First-principles data

tetragonal Co₇Fe in #123; r2SCAN; permittivity at 633 nm (ε1) -8.6; permittivity at 633 nm (ε2) 24
triclinic Sn₂Ga₃In₂ in #2; r2SCAN; permittivity at 633 nm (ε1) -32; permittivity at 633 nm (ε2) 29
monoclinic SnY₆Se₂S₃ in #12; r2SCAN; permittivity at 633 nm (ε1) -0.60; permittivity at 633 nm (ε2) 7.4
tetragonal Au₅MgGe in #123; r2SCAN; permittivity at 633 nm (ε1) -15; permittivity at 633 nm (ε2) 11
TaNbFe in I4mm; r2SCAN; permittivity at 633 nm (ε1) -2.7; permittivity at 633 nm (ε2) 30
tetragonal Sn₉CaSr₂ in #123; r2SCAN; permittivity at 633 nm (ε1) -31; permittivity at 633 nm (ε2) 20
orthorhombic AlRh₅ in #65; r2SCAN; permittivity at 633 nm (ε1) -20; permittivity at 633 nm (ε2) 33
tetragonal GaAg₃Pd₄ in #139; r2SCAN; permittivity at 633 nm (ε1) -7.3; permittivity at 633 nm (ε2) 17
tetragonal U₃BiN₄ in #123; r2SCAN; permittivity at 633 nm (ε1) 9.6; permittivity at 633 nm (ε2) 14
MgZr3O in Cmcm; r2SCAN; permittivity at 633 nm (ε1) 0.39; permittivity at 633 nm (ε2) 22
tetragonal ZnVY₂N in #123; r2SCAN; permittivity at 633 nm (ε1) 0.48; permittivity at 633 nm (ε2) 21
trigonal Sn₂Sb₂Te₅ in #164; r2SCAN+rVV10; permittivity at 633 nm (ε1) -7.6; permittivity at 633 nm (ε2) 38
Ba2MnReO6 in Fm-3m; r2SCAN+U; permittivity at 633 nm (ε1) 4.5; permittivity at 633 nm (ε2) 0.53
Ti6Sn2P in P-62m; r2SCAN; permittivity at 633 nm (ε1) -3.5; permittivity at 633 nm (ε2) 15
tetragonal Sn₄AuMg₃Ba₂ in #115; r2SCAN; permittivity at 633 nm (ε1) 6.4; permittivity at 633 nm (ε2) 15
hexagonal Al₂Ni₄HfLa in #187; r2SCAN; permittivity at 633 nm (ε1) 0.11; permittivity at 633 nm (ε2) 18